Computed values

m-hafnium dioxide, Sc–Ti complex (Sc_{Hf}–Ti_{Hf}), charge 0, spin 1/2, about C1 symmetry, nucleus: Sc with 7 O at 2.12 to 2.32 Å, part of the defect, 2.19 Å from the atom with the most spin / HSE06 hybrid DFT (remark: a lower, rearranged state exists) / spin density integrated over the atom's Voronoi cell: -0.008 electrons / l = 0 projected spin population in the atom's PAW sphere: -0.001 electrons / site-projected net spin of p character (PAW sphere): -0.002 electrons / d-orbital spin population in the atom's PAW sphere: -0.008 electrons